Simulation summary

GaMnCu2Se4 [I-42m, No. 121] by r2SCAN meta-GGA → computed band-gap energy 0.00 eV
C10H14GeN6O4 [C2/c, No. 15] by HSE06 hybrid DFT → computed band-gap energy 3.96 eV
WMoTe2S2 [P-6m2] by r2SCAN+rVV10 → onset of interband transitions 1.08 eV, total solar absorptance of an opaque surface 60 %, luminous transmittance of a 10 nm thick film 34 %, hyperbolic window width 0.00 eV, average interband contribution to Im(ε) in the 800–2500 nm range 2.3
Gd(HF)(BF4)2F [P21/m] by r2SCAN meta-GGA → energy above hull (E_hull) 0.0 meV per atom, cohesive energy (E_coh) 5.22 eV atom⁻¹, density 3.81 g/cm3
C7H4BrN [P2_1/c, No. 14] by r2SCAN+rVV10 shifted to the HSE06 gap → RI at 589 nm (vibration direction 12° from a) 1.64, RI at 589 nm (along b) 1.93, n (λ = 589 nm, E at 17° to c) 2.10
BiAgRbCl6 [C2, No. 5] by r2SCAN+rVV10 → Rb 4p orbital occupancy per atom 6.0, occupied Rb 4p band center relative to the valence band maximum -8.93 eV, Ag 4d orbital occupancy per atom 9.5, occupied Ag 4d band center relative to the valence band maximum -3.05 eV, Bi 6s orbital occupancy per atom 2.0, occupied Bi 6s band center relative to the valence band maximum -8.90 eV
VAl3Mg2S8 [R-3m, No. 166] by r2SCAN meta-GGA → volume 19.0 Å3/atom
Ag2HgGeTe2Se2 [C2] by r2SCAN+rVV10 → m*_DOS (electrons) 0.10 m₀, N_C (300 K) 8.1e+17 cm^-3, energy of the next conduction band above the lowest one 1.66 eV, effective mass (holes) 0.58 m₀, density of states effective mass of holes 0.77 m₀, N_v at 300 K 1.7e+19 cm^-3
In2ZnBa3 [Cmmm, No. 65] by r2SCAN meta-GGA → maximum ρλ over the transport axes 25.2 ×10⁻¹⁶ Ω m²
Tl2B2Se7 [C2/c] by r2SCAN+rVV10 → elastic stiffness constant C11 43.8 GPa, elastic stiffness constant C12 21.4 GPa, elastic stiffness constant C13 17.5 GPa, elastic stiffness constant C22 27.5 GPa, elastic stiffness constant C23 19.8 GPa, elastic stiffness constant C33 52.4 GPa
MoSc [P4/nmm, No. 129] by r2SCAN meta-GGA → unscreened Drude plasma energy 3.86 eV, minimum Drude plasma frequency over polarization directions 2.65 eV, lowest plasmon energy 11.46 eV, total solar absorptance of an opaque surface 41 %, luminous transmittance of a 10 nm thick film 21 %, hyperbolic window width 0.00 eV
Ga2Rh [Pnma, No. 62] by r2SCAN meta-GGA → maximum ρλ over the transport axes 46.8 ×10⁻¹⁶ Ω m²
Ba3GeAs4 [Pnma, No. 62] by r2SCAN+rVV10 → energy above hull (E_hull) 16 meV per atom, cohesive energy (E_coh) 3.93 eV atom⁻¹, density 5.39 g/cm3
Cu3RhPu2 [R-3m, No. 166] by r2SCAN meta-GGA → volume 16.7 Å3/atom
FeRh2Sb [I4/mmm, No. 139] by r2SCAN meta-GGA → Rh 4d orbital occupancy per atom 8.5, DOS-weighted average of E − E_F over occupied Rh 4d states -2.95 eV, Fe 3d orbital occupancy per atom 6.6, DOS-weighted average of E − E_F over occupied Fe 3d states -3.47 eV, Sb 5s orbital occupancy per atom 1.5, DOS-weighted average of E − E_F over occupied Sb 5s states -11.23 eV
Hf3C2O [C2/m, No. 12] by r2SCAN meta-GGA → plasma energy 4.55 eV, RMS Fermi velocity 6.27 ×10⁵ m/s, ρλ 16.1 ×10⁻¹⁶ Ω m², plasma frequency along the direction where it is lowest 3.87 eV, Drude plasma energy (maximum over directions) 5.60 eV, resistivity scaling figure of merit ρλ for the best axis 11.8 ×10⁻¹⁶ Ω m²
Ba2PdCuBi2 [P-6m2] by r2SCAN+rVV10 → spectral position of the reflectivity minimum 430 nm, dip reflectance 28 %
VCrGaN [P-3m1] by r2SCAN meta-GGA → Fermi-level density of states 0.59 per eV per atom
Ru5W [Amm2, No. 38] by r2SCAN meta-GGA → volume 13.9 Å3/atom
ReRaH9 [P6_3/mmc, No. 194] by HSE06 hybrid DFT → computed band-gap energy 5.31 eV
Ba3CdRuO6 [R-3c] by r2SCAN meta-GGA → rate of change of the band gap with pressure -10.7 meV/GPa, computed volume deformation potential of the band gap a_V 1.11 eV, computed change in the smallest direct energy gap per unit volumetric strain 0.99 eV, volume scaling exponent of the magnetic moment 0.09, bulk modulus (K) 104 GPa
RbTlS [Pnma] by r2SCAN+rVV10 shifted to the HSE06 gap → computed absorption onset energy minus bandgap 0.47 eV, direct absorption edge (α = 10 μm⁻¹) 3.35 eV, direct optical absorption coefficient α at λ = 589 nm 0.00 per μm, maximum theoretical PV efficiency for a 0.5-micrometer-thick absorber (direct absorption only) 8.4 %
MnZn4Te5 [Cm, No. 8] by r2SCAN+rVV10 → mean Bader charge on zinc atoms 0.60 e, mean Bader charge on manganese atoms 0.96 e, mean Bader charge on tellurium atoms -0.67 e
AlSrCsSe3 [Cmcm, No. 63] by r2SCAN+rVV10 → enthalpy of formation -1.64 eV atom⁻¹
Al6ZnPd5 [P2/m, No. 10] by r2SCAN meta-GGA → interband ε_2 at 0.5 eV 60, interband ε_2 at 0.75 eV 27, interband ε_2 at 1 eV 13, interband ε_2 at 1.25 eV 7.7, interband ε_2 at 1.5 eV 5.6, interband ε_2 at 2 eV 11
HfNi2Sb [P6_3/mmc, No. 194] by r2SCAN meta-GGA → Fermi-level DOS projected onto Ni 3d orbitals (per eV per Ni atom) 0.71, Fermi-level DOS projected onto Hf 5d orbitals (per eV per Hf atom) 0.72, Fermi-level DOS projected onto Sb 5s orbitals (per eV per Sb atom) 0.019, Fermi-level DOS projected onto Sb 5p orbitals (per eV per Sb atom) 0.35
K2PtC6N6 [P-31m, No. 162] by r2SCAN meta-GGA → rate of change of the band gap with pressure 76.8 meV/GPa, computed volume deformation potential of the band gap a_V -1.21 eV, computed change in the smallest direct energy gap per unit volumetric strain -1.21 eV, bulk modulus (K) 15.7 GPa
Mg3Sr2 [Cmce, No. 64] by r2SCAN meta-GGA → interband ε_2 at 0.5 eV 83, interband ε_2 at 0.75 eV 53, interband ε_2 at 1 eV 30, interband ε_2 at 1.25 eV 18, interband ε_2 at 1.5 eV 10, interband ε_2 at 2 eV 5.5
WNi2MgO6 [R3, No. 146] by r2SCAN+U → m*_DOS (electrons) 11 m₀, N_C (300 K) 9.5e+20 cm^-3, energy separation to the next conduction band of the same spin 0.01 eV, effective mass (holes) 4.8 m₀, density of states effective mass of holes 9.1 m₀, N_v at 300 K 6.9e+20 cm^-3
InNb2B [P6_3/mmc, No. 194] by r2SCAN meta-GGA → B_0 153 GPa
Y3NiGa5 [P-62m] by r2SCAN meta-GGA → enthalpy of formation -0.74 eV atom⁻¹
Sc4InSnC2 [P-6m2] by r2SCAN meta-GGA → N(E_F) including spin-orbit coupling 0.20 per eV per atom